DFT results

Formula	Symmetry	Method	Result
CrTa2F12	P-1, No. 2	r2SCAN+U+rVV10	elastic constant C24 5.8 GPa; elastic constant C25 0.2 GPa; elastic constant C26 6.6 GPa; elastic constant C34 1.1 GPa; elastic constant C35 0.4 GPa; elastic constant C36 -2.9 GPa
C5H4N2O5Sr	P21/c	r2SCAN+rVV10	elastic constant C44 19.6 GPa; elastic constant C55 11.7 GPa; elastic constant C66 40.5 GPa; elastic constant C15 14.5 GPa; elastic constant C25 0.3 GPa; elastic constant C35 1.9 GPa